Computed values

HSE06 on r²SCAN+rVV10 geometries predicts that α-PbO2-type TiO2 with 1 Ca for Ti and 1 O vacancy in 16 formula units (lowest arrangement found, stress-free) (remark: the same calculation in r2SCAN+rVV10 missed its lab check; the rutile cell can't hold a distortion that may lower it; the α-PbO2-type cell is partly reconstructed; these methods wrongly put other TiO2 phases below rutile; the α-PbO2-type cell's phonons weren't tested) has an energy relative to the rutile phase of -24.1 meV per formula unit.

LDA gives α-PbO2-type TiO2 with 2 Zr for Ti in 8 formula units (one quasi-random cell, stress-free) (remark: the same calculation in r2SCAN+rVV10 missed its lab check; these methods wrongly put other TiO2 phases below rutile; the α-PbO2-type cell's phonons weren't tested) an energy relative to the rutile phase of -68.2 meV per formula unit.

PBEsol predicts that an α-PbO2-type (TiO2)_8 cell with 4 Ti → Zr (single quasirandom configuration, fully relaxed at zero pressure) (remark: the same calculation in r2SCAN+rVV10 missed its lab check; the α-PbO2-type cell is partly reconstructed; these methods wrongly put other TiO2 phases below rutile; the α-PbO2-type cell's phonons weren't tested) has an energy relative to the rutile phase of -99.2 meV per formula unit.

PBEsol gives (Sc, Ta) co-doped anatase TiO2 (4 Sc_Ti + 4 Ta_Ti in 8 f.u.) (energetically preferred among sampled configurations, mechanically free) (remark: the same calculation in r2SCAN+rVV10 missed its lab check; these methods wrongly put other TiO2 phases below rutile) an energy relative to the rutile phase of -26.6 meV per formula unit.